{"compound": "NaLaZr2O6", "space_group": "No. 225", "method": "SevenNet-0 (machine-learned potential)", "E_f [eV per atom]": -3.0}